Simulation summary

formula; symmetry; system; method; remark; result
alpha-Al2O3; -; complex formed by Al-site La and an O vacancy, μ_tot(q = 0) = 0 μB, μ_tot(q = -1) = 1 μB; r²SCAN; such barriers missed their lab check, and real ones can be far lower; "classical barrier for electron capture at charge state 0 (configuration-coordinate diagram) 0.01 eV; Marcus electron-capture barrier, q = 0 0.01 eV"
diamond cubic Si; -; complex formed by substitutional Zn and O at an interstitial site, μ_tot(q = -1) = 1 μB, μ_tot(q = -2) = 0 μB; r²SCAN; "the pair isn't bound at some charges; one vibration describes it poorly; such barriers missed their lab check, and real ones can be far lower"; "classical barrier for electron capture at charge state -1 (configuration-coordinate diagram) 0.11 eV; Marcus electron-capture barrier, q = -1 0.04 eV; E_b (Marcus), hole capture, q = -2 0.21 eV"
wurtzite ZnO; P63mc; S on O's site, net spin 0 μB at charge +2 and 1 μB at charge +1; DD-r2SCAN; "one charge is never the lowest (negative U); one vibration describes it poorly; from an extrapolated curve; such barriers missed their lab check, and real ones can be far lower"; "classical barrier for electron capture at charge state +2 (configuration-coordinate diagram) 0.02 eV; Marcus electron-capture barrier, q = +2 0.01 eV; E_b (Marcus), hole capture, q = +1 0.39 eV"
anatase TiO2; -; Ti-site Cu, μ_tot(q = +2) = 5 μB, μ_tot(q = +1) = 4 μB; r²SCAN; "the same atoms are lower as another defect; from an extrapolated curve; such barriers missed their lab check, and real ones can be far lower"; "classical barrier for electron capture at charge state +2 (configuration-coordinate diagram) 1.01 eV; Marcus electron-capture barrier, q = +2 0.99 eV"
wurtzite GaN; P6_3mc; complex formed by N-site P and F at an interstitial site, total magnetic moment 1 μB for q = +2 and 0 μB for q = +1, metastable configuration at q = +1; DD-r2SCAN; "it has rearranged away from the named sites; one charge is never the lowest (negative U); such barriers missed their lab check, and real ones can be far lower"; "classical barrier for electron capture at charge state +2 (configuration-coordinate diagram) 1.22 eV; Marcus electron-capture barrier, q = +2 0.41 eV; classical barrier to hole trapping by the defect in charge state +1, from configuration-coordinate curves 0.44 eV; E_b (Marcus), hole capture, q = +1 0.47 eV"
monoclinic HfO2; P2_1/c; complex formed by Hf-site Ca and F at an interstitial site, μ_tot(q = -1) = 0 μB, μ_tot(q = -2) = 1 μB; r²SCAN; "the same atoms are lower as another defect; a lower electronic state was found; it has rearranged away from the named sites; one charge is never the lowest (negative U); from an extrapolated curve; such barriers missed their lab check, and real ones can be far lower"; "classical barrier for electron capture at charge state -1 (configuration-coordinate diagram) 0.06 eV; Marcus electron-capture barrier, q = -1 0.00 eV"
zincblende Si0.5Ge0.5; F-43m; complex formed by a Ge vacancy and O at an interstitial site, ordered alloy, total magnetic moment 1 μB for q = -1 and 0 μB for q = -2; DD-r2SCAN; "the same atoms are lower as another defect; such barriers missed their lab check, and real ones can be far lower"; "classical barrier for electron capture at charge state -1 (configuration-coordinate diagram) 0.03 eV; Marcus electron-capture barrier, q = -1 0.03 eV; E_b (Marcus), hole capture, q = -2 0.80 eV"
beta-Si3N4; P6_3/m; complex formed by antisite Si on the N sublattice and H at an interstitial site, N site with Si coordination number 3 and average bond distance 1.74 Å, supercell moment 1 μB for charge +1, 0 μB for charge 0; HSE; "one charge is never the lowest (negative U); from an extrapolated curve; such barriers missed their lab check, and real ones can be far lower"; classical barrier to hole trapping by the defect in charge state 0, from configuration-coordinate curves 0.01 eV
beta-Ga2O3; -; Ga-site Sb, Ga site with O coordination number 6 and average bond distance 2.00 Å, supercell moment 1 μB for charge +1, 0 μB for charge 0; DD-r2SCAN; "one charge is never the lowest (negative U); the host also self-traps holes; such barriers missed their lab check, and real ones can be far lower"; "classical barrier to hole trapping by the defect in charge state 0, from configuration-coordinate curves 1.83 eV; E_b (Marcus), hole capture, q = 0 1.56 eV"
ZrSiO4; I4_1/amd; Si-site P, μ_tot(q = +1) = 0 μB, μ_tot(q = 0) = 1 μB; HSE; "one charge is never the lowest (negative U); from an extrapolated curve; such barriers missed their lab check, and real ones can be far lower"; "classical barrier for electron capture at charge state +1 (configuration-coordinate diagram) 0.02 eV; Marcus electron-capture barrier, q = +1 0.03 eV"
monoclinic ZrO2; P21/c; Ag on Zr's site, net spin 1 μB at charge 0 and 0 μB at charge -1; HSE; "one charge is never the lowest (negative U); the same atoms are lower as another defect; from an extrapolated curve; such barriers missed their lab check, and real ones can be far lower"; "classical barrier for electron capture at charge state 0 (configuration-coordinate diagram) 1.56 eV; Marcus electron-capture barrier, q = 0 1.47 eV"
3C-SiC; F-43m; Si-site Cu, μ_tot(q = -1) = 2 μB, μ_tot(q = -2) = 1 μB; HSE; "the spin is unsure; from an extrapolated curve; such barriers missed their lab check, and real ones can be far lower"; classical barrier for electron capture at charge state -1 (configuration-coordinate diagram) 0.00 eV
bixbyite In2O3; Ia-3; N on O's site, net spin 1 μB at charge +2 and 0 μB at charge +1; HISS; "one charge is never the lowest (negative U); the host also self-traps holes; from an extrapolated curve; such barriers missed their lab check, and real ones can be far lower"; classical barrier to hole trapping by the defect in charge state +1, from configuration-coordinate curves 0.12 eV
MgO; Fm-3m; Zr on Mg's site, net spin 1 μB at charge +1 and 2 μB at charge 0; HSE; "from an extrapolated curve; such barriers missed their lab check, and real ones can be far lower"; "classical barrier for electron capture at charge state +1 (configuration-coordinate diagram) 0.07 eV; Marcus electron-capture barrier, q = +1 0.07 eV"
zincblende GaAs; F-43m; complex formed by As-site Si and an As vacancy, μ_tot(q = +1) = 1 μB, μ_tot(q = 0) = 0 μB; HISS; "one charge is never the lowest (negative U); one vibration describes it poorly; such barriers missed their lab check, and real ones can be far lower"; classical barrier to hole trapping by the defect in charge state 0, from configuration-coordinate curves 0.07 eV
low quartz (SiO2); -; complex formed by Si-site Al and Si-site Sn, μ_tot(q = 0) = 1 μB, μ_tot(q = -1) = 0 μB; HISS; "the pair isn't bound at some charges; from an extrapolated curve; such barriers missed their lab check, and real ones can be far lower"; classical barrier to hole trapping by the defect in charge state -1, from configuration-coordinate curves 0.20 eV